Computed values

- La3Pt4In2Ge2 (P-3m1): r²SCAN ρ × λ (worst axis) 188 ×10⁻¹⁶ Ω m²